Within r²SCAN, Br at the bcc Mo Σ9 (114)[1$\bar{1}$0] symmetric tilt GB (areal solute density 1/0.84 nm⁻²) (remark: this method missed its lab check) is found to have an impurity segregation energy from substitutional solution in bulk molybdenum, energetically most favourable site (negative if bound) of -1.84 eV.